Task: estimate the GGA-PBEsol result for TaW2NbC3 (space group Cm).
Answer: mean W–neighbor distance (3 nearest neighbors) 2.138 Å